DFT results

Crystal & System & Functional & Remark & Result \\
\hline
a free-standing (001) film of 6 cation layers cut from tetragonal (P42/nmc) HfO2 & indexed on a 3.6 × 3.6 × 5.2 Å cell, with 2 HCl taken up on each face per 25 Å² cell & r²SCAN+rVV10 & not checked against measurements & average cation–Cl bond length for surface Cl coordinated to 1 cation 2.47 Å; mean net atomic charge from Bader analysis for surface chlorine bound to 1 cation -0.66 e; average metal–oxygen bond distance for surface O bonded to 4 cations 2.20 Å; mean QTAIM charge of surface O with 4 nearest-neighbour cations -1.33 e; mean d(M–OH) for surface OH bonded to 2 cations 2.07 Å; average net charge from Bader analysis of surface OH attached to 2 metal centers -0.64 e \\
a free-standing (100) film of 6 cation layers cut from monoclinic (P21/c) ZrO2 & with 1 HCl taken up on each face per 28 Å² cell & r²SCAN+rVV10 & not checked against measurements & average cation–Cl bond length for surface Cl coordinated to 1 cation 2.48 Å; mean net atomic charge from Bader analysis for surface chlorine bound to 1 cation -0.67 e; average metal–oxygen bond distance for surface O bonded to 2 cations 1.95 Å; mean QTAIM charge of surface O with 2 nearest-neighbour cations -1.18 e; average metal–oxygen bond distance for surface O bonded to 4 cations 2.22 Å; mean QTAIM charge of surface O with 4 nearest-neighbour cations -1.38 e \\
free-standing Hf0.5Zr0.5O2 slab (parent phase: monoclinic P21/c, orientation: (100), cation layers: 6) & Hf/Zr in alternate layers, double-sided adsorption, 1 HCl per side, cell area 27 Å² & r²SCAN+rVV10 & not checked against measurements; sensitive to the arrangement of H & mean bond length of Cl bound to 1 cation (at the face with the lower vacuum level) 2.46 Å; mean Bader charge of Cl bound to 1 cation (at the face with the lower vacuum level) -0.67 e; mean M–(μ_2-O) bond distance on the face with the lower vacuum energy level 1.95 Å; avg. O Bader charge (bound to 2 cations, lower-E_vac face) -1.18 e; mean M–(μ_4-O) bond distance on the face with the lower vacuum energy level 2.21 Å; avg. O Bader charge (bound to 4 cations, lower-E_vac face) -1.37 e \\
free-standing rutile (P42/mnm) TiO2(110) slab with 4 cation layers & 2 by 1 cell, each surface having taken up 2 HCl for every 38 Å² & r²SCAN+rVV10 & not checked against measurements & average cation–Cl bond length for surface Cl coordinated to 1 cation 2.39 Å; mean net atomic charge from Bader analysis for surface chlorine bound to 1 cation -0.63 e; average metal–chlorine bond distance for surface Cl bonded to 2 cations 2.43 Å; mean QTAIM charge of surface Cl with 2 nearest-neighbour cations -0.60 e; average metal–oxygen bond distance for surface O bonded to 2 cations 1.80 Å; mean QTAIM charge of surface O with 2 nearest-neighbour cations -0.98 e \\